DFT results

## tetragonal SrCuMnGe2 in I-4m2, ε_[001] = +3%, uniaxial
HSEsol results
density of states within about 0.2 eV of the Fermi level: 0.226 states/eV per atom
spin polarisation near the Fermi level: 24.73 %
largest spin moment on one atom: 4.212 μB